{"compound": "Ir3Fe", "space_group": "No. 63", "system": "+2% biaxial strain parallel to (001)", "method": "PET-OMat-S (machine-learned potential)", "volume [Å³ per atom]": 14.2}
{"compound": "Cr2GaC MAX phase", "system": "+1% strain applied along the [0001] axis", "method": "PET-OMat-S (machine-learned potential)", "volume [Å³ per atom]": 11.2}